DFT results

Formula & Symmetry & Case & Method & Remark & Result \\
\hline
o-HfO$_{2}$ & Pca2$_{1}$ & H$_\text{i}$-Al$_\text{Hf}$ pair, charge 0, C1 symmetry, local vibrational mode: the highest of 2, mainly a stretch of O-H & r2SCAN & - & fractional contribution of the defect's hydrogen atom to the kinetic energy of the mode 0.94; fractional contribution to the kinetic energy of the mode from one oxygen atom located 0.98 Å from the defect hydrogen 0.06 \\
zincblende InP & - & P$_\text{In}$-Be$_\text{In}$ pair, charge +1, Cs symmetry, local vibrational mode: the 9th highest of 14 found about its light atoms, mostly of atoms other than the defect's Be and P, in a phonon gap & r2SCAN & further local modes may be missing; the cell may be too small & mode KE fraction on one P at 2.22 Å from defect Be (lower of 2 values) 0.06; fractional contribution of the defect's beryllium atom to the kinetic energy of the mode 0.05; fractional contribution of the defect's phosphorus atom to the kinetic energy of the mode 0.02 \\